Calculated properties

[r2SCAN] Mn substituting for Cu at the Σ5 (310)[001] symmetric tilt grain boundary in fcc Cu, one Mn atom per 0.20 nm² of boundary, pulled along its normal at 0 K with the lateral lattice held, 40-site bicrystal 3.6 Å across at its narrowest with boundaries 12 Å apart, strain counted from the clean bicrystal's length, tension positive: normal stress σn (ε = 0%) = -0.8 GPa, normal stress σn (ε = 3%) = 4.4 GPa, normal stress σn (ε = 6%) = 8.6 GPa, normal stress σn (ε = 9%) = 12.2 GPa, normal stress σn (ε = 12%) = 15.4 GPa, normal stress σn (ε = 15%) = 17.7 GPa
[RPBE//rev-vdW-DF2] reaction Hacac* → acac* + H* on Ni/Si-terminated NiSi(010) (axes b < a < c), Hacac: acetylacetone (enol), acac: acetylacetonate (remark: not checked against measurements): reaction energy for separately adsorbed reactants and products = -1.01 eV
[r2SCAN+rVV10] otherwise clean (110)-oriented AlAs surface, reaction H2(g) + Cl* → H* + HCl(g) (exchange with a surface group; the molecule's H atom bonds to the surface group's Cl atom, and the rest of the molecule stays on the surface) at a surface Al atom, H* on an As next to the site, 1.36 nm² cell (remark: the saddle covers only part of the step): transition-state interatomic distance of the H–Cl bond made in the reaction = 3.07 Å, d(H–H) at the TS (bond cleaved) = 0.75 Å, TS bond length of the Al–Cl bond that is cleaved = 2.64 Å, lower bound on the imaginary frequency of the transition state = 75 1/cm
[DD-r2SCAN] zinc blende indium(III) phosphide (F-43m), point defect Os_{In}, lowest formation energy configuration for each q: lowest principal value of the force dipole tensor at defect charge q = 0 (positive when it dilates the crystal) = -9.1 eV, second-largest principal component of the elastic dipole tensor for charge state 0 (positive if the defect expands the lattice) = -8.8 eV, elastic dipole tensor, max. principal value (q = 0, > 0 for expansion) = -3.7 eV
[HSE06] La+V co-substituted Hf0.5Zr0.5O2 with the tetragonal P42/nmc structure (cation-site fractions: 9.38% La, 9.38% V), 0 GPa, Hf13Zr13La3V3O64 quasirandom supercell, single configuration (remark: not checked against measurements; the tetragonal cell is distorted, and is tetragonal only on average): short lattice constant of the pseudocubic cell = 5.130 Å, intermediate pseudocubic lattice parameter = 5.158 Å, longest pseudocubic lattice constant = 5.237 Å
[RPBE//rev-vdW-DF2] reaction Co(acac)2* → Co(acac)* + acac* on Co/Si-terminated CoSi(100) precovered with 10.2 H per nm², 1.56 nm² cell, acac: acetylacetonate (remark: DFT didn't follow the whole path): Ea,app (from the gas-phase reactant) = 2.45 eV
[r2SCAN] amorphous In-Ga-Zn oxide (In:Ga:Zn = 5:1:3), O atom (bonded to 3 In; 3.82 Å from the defect) at interstitial H (charge -1; as a hydroxyl; nearest metals Zn at 2.3 Å, In at 2.6 Å, Ga at 2.8 Å, In at 2.9 Å and Zn at 3.0 Å) (remark: not checked against measurements; a learned potential made the glass; it may ionize in a larger cell; metals trap two of the electrons, and in HSE06 such forms are almost never as stable as charge +1; without the cell's charged background, about 0.2 eV higher per unit of positive charge; with the core hole its sign may differ): O 1s XPS binding energy shift (initial-state approximation) referenced to the mean of all O sites in the defect-free film = -0.39 eV, O 1s BE shift (initial state only, same atom, defective minus pristine) = -0.15 eV
[HSE06] diamond cubic silicon, Sn_{Si}-S_{Si} complex, charge +1, spin 1/2, about C3v symmetry, nucleus: Si with 3 Si at 2.34 to 2.35 Å and 1 S at 2.41 Å, with the most spin, mean of 3 alike (remark: probably depends on the cell's size; the isotropic part lacks core polarization): smallest-magnitude principal value of the ²⁹Si hyperfine tensor = -15.6 MHz, intermediate-magnitude principal value of the ²⁹Si hyperfine tensor = -15.7 MHz, largest-magnitude principal value of the ²⁹Si hyperfine tensor = -53.8 MHz
[PBEsol] tungsten adatom on vanadium (110): closest V separation at the energetically most favourable adsorption site = 2.29 Å, Δz from the clean surface's topmost atom, at the most stable binding site = 1.59 Å, Bader partial charge at the energetically preferred site = -0.58 e, abs(μ_spin) on the adatom (Hirshfeld, lowest site) = 0.00 μ_B
[RPBE//rev-vdW-DF2] dissociation step O2(a) → 2 O(a) over Ir(111) with a Cp ligand density of 1.9 nm⁻², cell cross-section 1.61 nm^2 (remark: an adsorbed state may be short-lived; the layer has a lower arrangement that the search missed): activation energy from the adsorbed reactant = 0.07 eV
[HSE06 (relaxed in HSE06)] interstitial H in amorphous Sn-Zn oxide (Sn:Zn = 1:2), 154-atom sample no. 5, Fermi level at the conduction band minimum, against ½H2 (remark: a learned potential made the glass; not checked against measurements; includes a lasting rearrangement of the glass): lowest formation energy over all sites for a hydroxyl next to two trapped electrons at charge -1 = -0.92 eV
[r2SCAN] oxygen vacancy near the a-HfO2/a-SiO2 interface (model 2), 0.6 Å into the amorphous SiO2 from interface 1, total charge 0, reaction: the O vacancy + H2 → 2 H on its cations (remark: one path at one site in one model; the bonds that change differ from those named; not checked against measurements): EIS relative to neutral site + H2(g) = 0.33 eV, transition-state energy relative to the isolated neutral site and gas-phase H2 = 2.53 eV, energy of the final state with respect to the neutral site plus free H2 = -0.06 eV
[rev-vdW-DF2 with HSE06 band edges] cubic ordered Mg0.75Cd0.25Te (P-43m), point defect N_{Te}, atomically ordered alloy, each species in equilibrium with its pure elemental phase (remark: not checked against measurements): formation energy ΔEf with the Fermi level at the center of the bandgap = 1.49 eV, energetically most favorable charge state, Fermi level halfway between VBM and CBM = -1 e
[r2SCAN] a-InGaZnO (In:Ga:Zn = 2:3:1), In atom (bonded to 6 O; 3.27 Å from the defect) at an O vacancy with one H 2.6 Å away (charge -1; as H on metal; the missing O was bonded to 3 In; the metals nearest to the vacant site are In at 1.5 Å, In at 2.0 Å, In at 2.3 Å, Ga at 3.1 Å and Zn at 3.2 Å) (remark: such values missed their lab check, which had only other elements; a learned potential made the glass; metals trap two of the electrons, and in HSE06 such forms are almost never as stable as charge +1; the sign means little, as η is near 1): ¹¹⁵In nuclear quadrupole coupling constant (C_Q) = 149 MHz, asymmetry parameter of the nuclear quadrupole interaction = 0.95
[r2SCAN+rVV10] perovskite SrZrO3 with 1 Al for Zr and 1 Nb for Zr in 8 formula units, lowest arrangement found, stress-free, space group P-1 (remark: not checked against measurements): ⟨Al–X⟩ bond length = 1.962 Å, shortest nearest-neighbour bond length at Al sites = 1.931 Å, effective coordination number (ECN) of aluminum = 5.8, maximum displacement d_max of Al from its ideal site = 0.00 Å, maximum displacement d_max of O from its ideal site = 0.54 Å
[harmonic transition-state theory on rev-vdW-DF2] reaction Ru(C6H6)(chd)* → Ru(cyclo[CH2CHCHCHCHCH])(C6H6)* + H* on Al-terminated RuAl(100) precovered with 6.2 CH3 per nm², 1.61 nm² cell, chd: 1,3-cyclohexadiene (remark: this method missed its lab check on clean surfaces' barriers; may be too fast, as any rise to the separated fragments isn't counted): log10 of the forward rate coefficient in s⁻¹ at 200 °C = 4.3, log10 of the forward rate coefficient in s⁻¹ at 300 °C = 5.8, log10 of the forward rate coefficient in s⁻¹ at 400 °C = 6.9
[harmonic transition-state theory on rev-vdW-DF2] CH3C(ads) → CH3(ads) + C(ads) on tetragonal MoSi2(110) with mixed Mo–Si termination (remark: this method missed its lab check on barriers): log10 of the forward rate coefficient in s⁻¹ at 200 °C = -6.1, log10 of the forward rate coefficient in s⁻¹ at 300 °C = -2.8, log10 of the forward rate coefficient in s⁻¹ at 400 °C = -0.5, common logarithm of the rate constant of the back reaction in s⁻¹ per site, at 300 °C and unit coverages = 5.0
[binary-encounter-Bethe (BEB) theory on G0W0 levels//ωB97X-D3(BJ)] gaseous SOF4, name: thionyl tetrafluoride (remark: not checked against measurements): ⟨σ_ion v⟩ for Maxwellian electrons at kT_e = 2 eV = 1.7e-17 m³/s, ⟨σ_ion v⟩ for Maxwellian electrons at kT_e = 3 eV = 3e-16 m³/s, ⟨σ_ion v⟩ for Maxwellian electrons at kT_e = 5 eV = 3.6e-15 m³/s, ⟨σ_ion v⟩ for Maxwellian electrons at kT_e = 10 eV = 3.1e-14 m³/s
[r2SCAN] H-occupied O vacancy in amorphous In-Al oxide with In:Al = 2:1, mean across sites, EF at CBM, reservoirs ½O2 and ½H2 (remark: a learned potential made the glass; not checked against measurements): formation energy at charge +1 = 3.19 eV
[RPBE//rev-vdW-DF2] Al(CH3CH(CH2)CH3)2 adsorbed on Al-terminated NiAl(100) (remark: the same calculation in rev-vdW-DF2 missed its lab check; some starts fell apart, so it may be short-lived): E_f [reference phases: Al(s), CH4(g), H2(g)] = 5.86 eV
[r2SCAN] amorphous In-Ga oxide (In:Ga = 1:5), H atom (neighbours In at 1.76 Å (which has 4 O); nearest O at 2.58 and 2.61 Å) at interstitial H (charge -1; as H on metal; nearest metals In at 1.8 Å, Ga at 2.5 Å, Ga at 2.7 Å, Ga at 2.9 Å and Ga at 3.0 Å) (remark: such values missed their lab check, which had only other elements; a learned potential made the glass; usually not the lowest form at this charge): C_Q(²H) = 0.051 MHz, asymmetry parameter of the nuclear quadrupole interaction = 0.13
[r2SCAN+rVV10//rev-vdW-DF2] reaction 7 HfSi(s) + SiH3N(CH3)2(g) → 4 HfSi2(s) + 2 HfC(s) + HfN(s) + 9/2 H2(g) (remark: not checked against measurements): electronic reaction energy ΔEr = -1.86 eV, Gibbs reaction energy at 200 °C, all gases at 1 bar each = -4.40 eV, Gibbs reaction energy at 300 °C, all gases at 1 bar each = -4.76 eV, Gibbs reaction energy at 400 °C, all gases at 1 bar each = -5.14 eV
[ωB97X-D3(BJ)] gaseous Co(EtCp)F⁻, triplet, anion of: (ethylcyclopentadienyl)fluorocobalt: minimum Co–C distance between central atom and ligand = 2.182 Å, maximum Co–C distance (central atom to ligand) = 2.204 Å, Co–F interatomic distance = 1.863 Å, EtCp-Co-F angle = 177 degrees
[HSE06] anatase titania (I41/amd), point defect Ni_{Ti}, charge +2, spin 1, about C2 symmetry, nucleus: O with 3 Ti at 1.92 to 1.99 Å, 2.75 Å from the atom with the most spin, mean of 2 alike (remark: a lower, rearranged state exists): integrated p spin density inside the atomic PAW sphere = 0.029 electrons
[harmonic transition-state theory on optB88-vdW//rev-vdW-DF2] the reaction CH2CNH* → CHCNH* + H* on Pt(111) (remark: the same calculation in rev-vdW-DF2 missed its lab check on barriers): log10 of the forward rate coefficient in s⁻¹ at 200 °C = 6.4, log10 of the forward rate coefficient in s⁻¹ at 300 °C = 7.7, log10 of the forward rate coefficient in s⁻¹ at 400 °C = 8.6, common logarithm of the rate constant of the back reaction in s⁻¹ per site, at 300 °C and unit coverages = 6.2, base-10 logarithm of the reactive sticking coefficient at 300 °C = 0.0
[transition-state theory with Eckart tunneling on r2SCAN-D4//ωB97X-D3(BJ)] gas-phase oxygen atom transfer reaction RuCl4 + N2O → RuOCl4 + N2 (remark: the same calculation in ωB97M-V missed its lab check on rates; a ground state's spin is unsure; spin-contaminated; a far lower saddle may exist): log10(k∞/cm³ molecule⁻¹ s⁻¹) at 100 °C = -27.6, log10(k∞/cm³ molecule⁻¹ s⁻¹) at 200 °C = -24.5, log10(k∞/cm³ molecule⁻¹ s⁻¹) at 300 °C = -22.3, log10(k∞/cm³ molecule⁻¹ s⁻¹) at 400 °C = -20.8
[r2SCAN] Ta3N5 (Cmcm), Ag on Ta's site, on the 8f site with 6 N neighbours at a mean 2.09 Å: Ag–N nearest-neighbour bond length for charge +4 = 2.07 Å, displacement of Ag from the lattice site in charge state +4 = 0.10 Å, Ag–N nearest-neighbour bond length for charge +2 = 2.23 Å, displacement of Ag from the lattice site in charge state +2 = 1.56 Å, Ag–N nearest-neighbour bond length for charge -3 = 2.06 Å, displacement of Ag from the lattice site in charge state -3 = 0.13 Å
[HSE06//r2SCAN+rVV10] GaN (10-10) slab with every top Ga bonded to one NH2 and every top N to one H, after swapping 6.1 NH2/nm² for Br, reaction NH2(surface) + 1/2 Br2(g) → Br(surface) + 1/2 N2(g) + H2(g), 0.99 nm^2 surface supercell (remark: not checked against measurements): avg. reaction energy, zero to current coverage = -0.28 eV
[r2SCAN+rVV10//rev-vdW-DF2] Mo(NH3)P/β-Mo2N(001) (mixed Mo/N termination) (remark: the same calculation in rev-vdW-DF2 missed its lab check): ΔE_form (ref. Mo(s), NH3(g), PH3(g), H2(g)) = -2.12 eV
[r2SCAN+rVV10] PbZr0.5Ti0.5O3(001) slab in the tetragonal P4mm phase between two O-terminated RuO2(101) contacts held at equal potential, 11 cation planes thick, ending in (Zr,Ti)O2, ordered alloy, rutile RuO2 strained to fit the film, abrupt single-domain model, planes counted from the interface that the polarization points away from (remark: not checked against measurements; the electrode is strained by up to 5.5%; an electrode reconstructed): out-of-plane polar off-centering of cations relative to anions in cation plane 1 = 0.35 Å, out-of-plane polar off-centering of cations relative to anions in cation plane 2 = 0.43 Å, out-of-plane polar off-centering of cations relative to anions in cation plane 3 = 0.27 Å, out-of-plane polar off-centering of cations relative to anions in cation plane 4 = 0.36 Å, out-of-plane polar off-centering of cations relative to anions in cation plane 5 = 0.27 Å, out-of-plane polar off-centering of cations relative to anions in cation plane 6 = 0.36 Å
[r2SCAN ΔSCF] wurtzite beryllia, V_{O}-F_{O} complex, charge -1, atom: Be with 2 O at 1.80 Å and 4 Be at 2.11 to 2.21 Å, 1.1 Å from the defect (remark: such values missed their lab check, which had only other elements; functionals differ on Be's initial-state shifts): initial-state component of the beryllium 1s XPS chemical shift, referenced to the defect-free host = -1.84 eV, final-state contribution to the Be 1s core-level shift relative to the perfect crystal = -1.43 eV
[r2SCAN] amorphous In-Zn-O with In:Zn = 2:1, O atom (bonded to 4 In; 3.51 Å from the defect) at an O vacancy holding two H (charge +2; as one H on metal and a hydroxyl; the missing O was bonded to 2 In and 2 Zn; nearest metals Zn at 2.2 Å, In at 2.2 Å, Zn at 2.3 Å, In at 2.6 Å and In at 2.9 Å) (remark: not checked against measurements; a learned potential made the glass; includes a lasting rearrangement of the glass; without the cell's charged background, about 0.2 eV higher per unit of positive charge; with the core hole its sign may differ): O 1s XPS binding energy shift (initial-state approximation) referenced to the mean of all O sites in the defect-free film = 0.50 eV, O 1s BE shift (initial state only, same atom, defective minus pristine) = 0.05 eV